Calculated properties

Formula & Space group & System & Theory & Remark & Result \\
\hline
4H-SiC & P6$_{3}$mc, no. 186 & substitutional Al impurity at the Si site (AlSi), in its lowest form at each charge & DD-r2SCAN & not checked against measurements & lowest principal elastic dipole moment at charge -1 and E$_{F}$ = E$_{v}$ (positive sign: defect expands the lattice) 4.2 eV; elastic dipole tensor, middle principal component, q = -1, E$_{F}$ at VBM, positive if the defect expands the lattice 4.2 eV; maximum eigenvalue of the elastic dipole tensor P$_{ij}$ for q = -1 and E$_{F}$ = E$_{VBM}$ (positive = expansive) 8.1 eV \\
baddeleyite-type HfO$_{2}$ & - & interstitial Ir atom (Ir$_{\mathrm{i}}$), in its lowest form at each charge & DD-r2SCAN & not checked against measurements & lowest principal elastic dipole moment at charge +1 and E$_{F}$ = E$_{v}$ (positive sign: defect expands the lattice) 6.4 eV; elastic dipole tensor, middle principal component, q = +1, E$_{F}$ at VBM, positive if the defect expands the lattice 13.1 eV; maximum eigenvalue of the elastic dipole tensor P$_{ij}$ for q = +1 and E$_{F}$ = E$_{VBM}$ (positive = expansive) 22.6 eV \\
α-Al$_{2}$O$_{3}$ & - & Ge-H pair (Ge$_{\mathrm{Al}}$–H$_{\mathrm{i}}$), in its lowest form at each charge & hybrid DFT (HSE06) & not checked against measurements & lowest principal elastic dipole moment at charge 0 (positive sign: defect expands the lattice) 0.8 eV; intermediate principal elastic dipole component, charge 0 (sign convention: positive = expansive) 15.6 eV; elastic dipole tensor, max. principal value (q = 0, > 0 for expansion) 15.6 eV \\
wurtzite AlN & P6$_{3}$mc, no. 186 & B-Li pair (BAl–LiAl), in its lowest form at each charge & DFT (r2SCAN) & not checked against measurements & lowest principal elastic dipole moment at charge -1 and E$_{F}$ = E$_{v}$ (positive sign: defect expands the lattice) -14.6 eV; elastic dipole tensor, middle principal component, q = -1, E$_{F}$ at VBM, positive if the defect expands the lattice -5.7 eV; maximum eigenvalue of the elastic dipole tensor P$_{ij}$ for q = -1 and E$_{F}$ = E$_{VBM}$ (positive = expansive) -2.3 eV \\
diamond cubic Si & - & C-O pair (C$_{\mathrm{i}}$–O$_{\mathrm{i}}$), in its lowest form at each charge & DFT (r2SCAN) & - & lowest principal elastic dipole moment at charge +1 and E$_{F}$ = E$_{v}$ (positive sign: defect expands the lattice) -0.3 eV; elastic dipole tensor, middle principal component, q = +1, E$_{F}$ at VBM, positive if the defect expands the lattice 7.5 eV; maximum eigenvalue of the elastic dipole tensor P$_{ij}$ for q = +1 and E$_{F}$ = E$_{VBM}$ (positive = expansive) 22.8 eV \\
wurtzite GaN & P63mc & B on Ga's site next to interstitial F, in its lowest form at each charge & hybrid DFT (HSE06) & not checked against measurements & lowest principal elastic dipole moment at charge 0 (positive sign: defect expands the lattice) -9.3 eV; intermediate principal elastic dipole component, charge 0 (sign convention: positive = expansive) -6.5 eV; elastic dipole tensor, max. principal value (q = 0, > 0 for expansion) 18.4 eV \\